Simulation summary

V_O near the a-ZrO2/a-Al2O3 interface, layer: amorphous Al2O3, distance from interface 2: 4.2 Å, bonded atoms: 3 Al
functional: HSE06
remark: one site in one model; a metastable level; this method missed its lab check
defect level (+1/0) above E_V of a-ZrO2: 3.39 eV
thermodynamic transition level (+1/0), energy below the conduction band minimum of amorphous ZrO2: 1.67 eV
defect level (+1/0) above E_V of a-Al2O3: 3.14 eV
thermodynamic transition level (+1/0), energy below the conduction band minimum of amorphous Al2O3: 2.30 eV